compound, symmetry, case, theory, formation energy [eV]
Pt3Pd3GeSi2, "P3, No. 143", "neutral Ge antisite on the Pt site, 27-atom host supercell, chemical potentials taken from the elemental phases", MACE-MPA-0 (machine-learned potential), 2.21